First-principles data

- cubic perovskite calcium hafnate: PW91 cell volume per atom 14 Å³/atom